Calculated properties

bare Si(100), with buckled dimers (p(2×2)), N atom (bonded to 2 C and Sn; N-C 1.44 to 1.46 Å, N-Sn 2.06 Å; one of 2 alike) of intact adsorbed Sn(NMe2)4, coverage 0.85 per nm²; PBEsol ΔSCF on r2SCAN+rVV10 geometries (remark: its lab check passed, but had no case like this; at best metastable, as a reacted form is lower); N 1s binding energy (referenced to the vacuum level of the adsorbate-free surface, calibrated to one measured line): 403.15 eV
h-boron nitride [#194], Ir substituting for B (IrB); r2SCAN+rVV10; nearest-neighbor Ir-N distance (charge state -1): 1.99 Å; displacement of Ir from the lattice site in charge state -1: 1.35 Å; nearest-neighbor Ir-N distance (charge state -3): 2.07 Å; displacement of Ir from the lattice site in charge state -3: 1.05 Å
a-InGaZnO₄, O atom (neighbours Ga at 1.85 Å (which has 4 O), In at 2.05 Å (5 O), Zn at 2.09 Å (5 O); 2.68 Å from the defect) at an O vacancy (charge +2; the missing O was bonded to 1 In, 1 Ga and 1 Zn; nearest metals Ga at 2.3 Å, In at 2.5 Å, Zn at 2.7 Å, Ga at 2.7 Å and Ga at 3.2 Å); LAK ΔSCF on r2SCAN geometries (remark: not checked against measurements; a learned potential made the glass; without the cell's charged background, about 0.2 eV higher per unit of positive charge); O 1s XPS binding energy shift vs. the mean over O atoms in the defect-free film: 0.20 eV
gas-phase dissociative ionization e⁻ + SiMe2(nPr) → SiMe(nPr) + CH3⁺ + 2 e⁻; r2SCAN-D4//ωB97X-D3(BJ) (remark: not checked against measurements); thermochemical threshold at 0 K: 12.93 eV
reaction C₂H₅* + O* → C₂H₄* + OH* on the Rh(211) surface; harmonic transition-state theory on RPBE//rev-vdW-DF2; 200 °C forward rate constant per site at unit coverages, log10(k/s⁻¹): -0.9; 300 °C forward rate constant per site at unit coverages, log10(k/s⁻¹): 1.4; 400 °C forward rate constant per site at unit coverages, log10(k/s⁻¹): 3.0; log10 of the backward rate constant in site⁻¹ s⁻¹ at 300 °C and unit coverages: -2.0
clean (1̄11) facet of monoclinic HfO₂, reaction Hf(NMe2)3* → Hf(NMe2)2* + NMe2* (further dissociation; following Hf(NMe2)4 → Hf(NMe2)3* + NMe2*; the grafted Hf is bonded to three O of the surface), surface supercell of 1.31 nm²; HSE06-D3(BJ)//r2SCAN+rVV10 (remark: not checked against measurements); energy change of the reaction: 1.35 eV
the gas-phase dissociative ionization e⁻ + SbOBr → SbBr + O⁺ + 2 e⁻; CCSD(T)//ωB97X-D3(BJ) (remark: not checked against measurements); thermochemical threshold at 0 K: 17.99 eV
gaseous CrF4, name: chromium tetrafluoride; PBE0-D3(BJ)//ωB97X-D3(BJ) (remark: not checked against measurements); vertical ionisation energy (VIE): 12.42 eV; adiabatic ionisation potential (AIP): 12.03 eV; vertical EA: 2.00 eV; electron affinity (adiabatic): 3.23 eV; anion VDE: 4.42 eV
bare Ru(0001), reaction EtSH → C2H5S* + H* (by C-H scission; EtSH = ethanethiol), 1.01 nm² cell, gas at 10 Pa; transition-state theory on rev-vdW-DF2//r2SCAN+rVV10 (remark: this method missed its lab check on sticking probabilities; a lower path may exist; assumes that the H is carried off; with estimated vibrations); log10(r_net / s⁻¹) per site at 150 °C, competing reactions neglected: 4.5; log10(r_net / s⁻¹) per site at 250 °C, competing reactions neglected: 4.5; log10(r_net / s⁻¹) per site at 350 °C, competing reactions neglected: 4.4; log10(r_net / s⁻¹) per site at 450 °C, competing reactions neglected: 4.4
alpha-quartz GeO2 [P3121], B on O's site; DD-RSH-CAM (remark: the host's gap may be too wide); (+1/+3) transition level above the valence band: 4.73 eV; (+1/+3) transition level below the conduction band: 3.93 eV; (-1/+1) transition level above the valence band: 6.11 eV; (-1/+1) transition level below the conduction band: 2.55 eV
perovskite SrTiO₃ with 4 Sr replaced by Ca in a supercell of 8 formula units, one quasi-random cell, (001) film clamped to the lattice of SrMoO3, space group Pm, pseudocubic axes a ≤ b; LDA (remark: the same calculation in PBEsol on the r2SCAN+rVV10 structure missed its lab check; for one orientation of the dopants); optical dielectric constant along the a axis: 5.37; bb component of the electronic dielectric tensor: 5.63; ε∞ (E ∥ c): 5.92
bare wurtzite ZnO(10-10), surface O atom (bonded to 3 Zn; level with the surface's top heavy atom; one of 8 alike); HSE06 ΔSCF on r2SCAN+rVV10 geometries; O 1s binding energy (referenced to the vacuum level, calibrated to one measured line): 534.64 eV; O 1s core-level shift with respect to the substrate line: -0.74 eV